Simulation summary

HSE06 run on unsaturated bond on a Ga atom bonded to three N atoms, close to the interface of HfO₂ on GaN(0001), 0.7 Å into the GaN from interface 1, the Ga face, (0001), of GaN against HfO2, total charge 0, reaction: Ga• + H2 → Ga-H + H (remark: one path at one site in one model; the released atom ends up bonded, not free; a doubtful saddle; no saddle lies above both ends; not checked against measurements) finished: saddle-point energy relative to the neutral dangling bond and H₂ at infinite separation = 1.18 eV
HSE06-D3//r2SCAN+rVV10 run on NH₃ + bare rutile SnO₂(110) system, molecular adsorption, coverage 0.78 nm⁻² (remark: depends on the slab's thickness) finished: E_ad (negative values indicate attraction to the surface) = -1.96 eV
r2SCAN-D4//ωB97X-D3(BJ) run on MoF₆ + SiH₂Cl₂ → MoHF₅ + SiHCl₂F (gas-phase ligand exchange) (remark: not checked against measurements) finished: 298 K reaction enthalpy = -5.9 kJ/mol
rev-vdW-DF2//r2SCAN+rVV10 run on W (110), bare, reaction Hf(OiPr)4 → Hf(OiPr)3* + OiPr* (Hf(OiPr)4 = tetraisopropoxohafnium), simulation cell cross-section 1.48 nm² (remark: r2SCAN+rVV10 missed its lab check on barriers; a lower path may exist) finished: E_a from the adsorbed state = 0.49 eV, ΔE_TS (vs. separated reactants) = -2.90 eV
optB88-vdW//r2SCAN+rVV10 run on a-Si₃N₄ surface bearing 4.3 NH₂ groups and 4.3 NH groups per nm², reaction N-H* + Ru(tmm)(CO)3 → N-Ru(CO)3(tmm·H)* (Ru(tmm)(CO)3 = tricarbonyl(trimethylenemethane)ruthenium) at a full inhibitor layer of butanoic acid (bound by nPrCOOH + NH2* → C4H7O2* + NH3; 4.3 per nm²), simulation cell cross-section 1.16 nm² (remark: not checked against measurements; from a constrained structure, not a true saddle; its edge-sharing tetrahedra may be unusually reactive; one patch of a glass that a learned potential made; the slab has a lower form; the true top may be higher) finished: ΔE_TS (vs. separated reactants) = 1.77 eV, E_a from the adsorbed state = 2.54 eV, shift of the transition-state energy by the inhibitor, inhibited less uninhibited surface, each at its best site = 1.64 eV
CCSD(T)//ωB97X-D3(BJ) run on electron-impact fragmentation of InHF gas into the cation InH⁺ and the atomic anion F⁻ (remark: not checked against measurements) finished: E_th (thermochemical, 0 K) = 8.24 eV
LDA run on zinc blende Al₀.₆₇Sc₀.₃₃N doped with 4.17% B on the cation sites, no applied stress, one SQS realization with cell contents Al₃₀Sc₁₆B₂N₄₈ (remark: not checked against measurements) finished: relative energy (wurtzite phase = 0) = 104.5 meV per formula unit
r²SCAN run on regular Si-O bond near the interface of HfO2/SiO2 on Si0.75Ge0.25(001) strained to Si, 0.5 Å into the amorphous SiO2 from interface 1, the upper (001) face of Si0.75Ge0.25 against SiO2, total charge 0, reaction: Si-O + H2O → Si-OH + H-O (remark: one path at one site in one model; the end differs between HSE06 and r2SCAN; only H's modes are counted; not checked against measurements) finished: zero-point energy correction to the forward activation energy, with hydrogen = -0.135 eV, ΔZPE of the forward barrier for D = -0.095 eV, ΔZPE of the reverse barrier with hydrogen = -0.132 eV, zero-point energy correction to the reverse barrier for deuterium = -0.093 eV, change in reaction energy due to zero-point energy, for hydrogen = -0.003 eV, ΔE_ZPE (reaction, D) = -0.002 eV
scalar-relativistic r2SCAN run on isolated neutral Kr–Te diatomic system, in the lowest electronic state located finished: energy separation of the two lowest-lying electronic configurations found at an internuclear distance of 2.6 Å = 0.03 eV, energy separation of the two lowest-lying electronic configurations found at an internuclear distance of 2.8 Å = 0.51 eV, energy separation of the two lowest-lying electronic configurations found at an internuclear distance of 3 Å = 0.57 eV, energy separation of the two lowest-lying electronic configurations found at an internuclear distance of 3.25 Å = 0.31 eV, energy separation of the two lowest-lying electronic configurations found at an internuclear distance of 3.5 Å = 0.16 eV, energy separation of the two lowest-lying electronic configurations found at an internuclear distance of 3.75 Å = 0.08 eV
binary-encounter-Bethe (BEB) theory on Hartree-Fock orbitals with an ωB97M-V threshold run on gaseous Sn(iPr)(NMe2)3, name: tris(dimethylamido)(isopropyl)tin (remark: not checked against measurements) finished: Maxwellian EII rate coefficient at kT_e = 2 eV = 1.5e-15 m³/s, Maxwellian EII rate coefficient at kT_e = 3 eV = 8.8e-15 m³/s, Maxwellian EII rate coefficient at kT_e = 5 eV = 4.9e-14 m³/s, Maxwellian EII rate coefficient at kT_e = 10 eV = 2.4e-13 m³/s
ωB97M-V//ωB97X-D3(BJ) run on breakup of the free negative ion SiF(OH)₂⁻ into Si(OH)₂ and F⁻ fragments (remark: not checked against measurements) finished: dissociation energy (T = 0 K) = 2.81 eV
r²SCAN run on cubic Si (No. 227), Cl on an interstitial site at the 90° Lomer dislocation, Burgers vector 1/2⟨110⟩, line along ⟨110⟩, glide plane (001), core structure: 5/7 ring, one defect per 15.4 Å of line (remark: not checked against measurements; the crystal between the cell's cores is strongly sheared) finished: charge transition level ε(+1/0) in the bulk, relative to the VBM = 0.74 eV